Calculated properties

Task: estimate the r²SCAN+rVV10 with HSE06 band edges result for I4/mcm BaTe2(112) on R-3m B(11-20).
Answer: band offset VBM(BaTe2) − VBM(B) -0.56 eV and band offset CBM(BaTe2) − CBM(B) -1.54 eV

Q: What does r²SCAN+rVV10 give for a CdSe(110) (F-43m)/AgAlTe2(110) (I-42d) stack (remark: not checked against measurements)?
A: The band offset VBM(CdSe) − VBM(AgAlTe2) is -0.74 eV and the band offset CBM(CdSe) − CBM(AgAlTe2) is -1.40 eV.

Task: estimate the r²SCAN+rVV10 with dielectric-dependent hybrid r²SCAN band edges result for a SiGe(110) (F-43m)/AlInP2(100) (P-4m2) [zincblende (110)] stack (remark: not checked against measurements).
Answer: band offset VBM(SiGe) − VBM(AlInP2) 1.10 eV and band offset CBM(SiGe) − CBM(AlInP2) -0.26 eV

Q: What does r²SCAN+rVV10 with HSE06 band edges give for a ZnTe(111)B (F-43m)/BaTe2(100) (I4/mcm) stack?
A: The band offset VBM(ZnTe) − VBM(BaTe2) is -0.25 eV and the band offset CBM(ZnTe) − CBM(BaTe2) is 0.70 eV.

Task: estimate the r²SCAN+rVV10 with HSE06 band edges result for F-43m BAs(110) on P42/mnm ZnSb2O6(101).
Answer: band offset VBM(BAs) − VBM(ZnSb2O6) 2.71 eV and band offset CBM(BAs) − CBM(ZnSb2O6) 1.65 eV

Task: estimate the r²SCAN+rVV10 with HSE06 band edges result for an AlN(10-10) (P6_3mc)/Ag2O(100) (Pn-3m) stack.
Answer: band offset VBM(AlN) − VBM(Ag2O) -0.39 eV and band offset CBM(AlN) − CBM(Ag2O) 4.23 eV

Q: What does r²SCAN+rVV10 with HSE06 band edges give for a La2O3(110) (Ia-3)/KTbS2(10-11) (R-3m) stack (remark: 4f levels left out)?
A: The band offset VBM(La2O3) − VBM(KTbS2) is -1.65 eV and the band offset CBM(La2O3) − CBM(KTbS2) is 0.12 eV.

Q: What does r²SCAN+rVV10 with HSE06 band edges give for an As2Te3(001) (C2/m)/InSe(0001) (P6_3/mmc) stack?
A: The band offset VBM(As2Te3) − VBM(InSe) is 0.82 eV and the band offset CBM(As2Te3) − CBM(InSe) is 0.36 eV.

Q: What does r²SCAN+rVV10 with HSE06 band edges give for a SrMoO4(001) (I4_1/a)/Sr3Ti2O7(001) (I4/mmm) stack?
A: The band offset VBM(SrMoO4) − VBM(Sr3Ti2O7) is -2.08 eV and the band offset CBM(SrMoO4) − CBM(Sr3Ti2O7) is -0.35 eV.

Task: estimate the r²SCAN+rVV10 with HSE06 band edges result for a RuAs2(101) (Pnnm)/ErNiSb(100) (F-43m) stack (remark: 4f levels left out).
Answer: band offset VBM(RuAs2) − VBM(ErNiSb) -0.24 eV and band offset CBM(RuAs2) − CBM(ErNiSb) 0.36 eV

Task: estimate the r²SCAN+rVV10 with HSE06 band edges result for a MoS2(0001) (R3m)/AgI(111)B (F-43m) stack.
Answer: band offset VBM(MoS2) − VBM(AgI) 0.05 eV and band offset CBM(MoS2) − CBM(AgI) -0.81 eV

Q: What does r²SCAN+rVV10 give for a Ga2AsP(112) (P-4m2) [zincblende (110)]/AlGaAs2(112) (P-4m2) [zincblende (110)] stack, lattice match 3 (remark: not checked against measurements)?
A: The band offset VBM(Ga2AsP) − VBM(AlGaAs2) is 0.07 eV and the band offset CBM(Ga2AsP) − CBM(AlGaAs2) is 0.09 eV.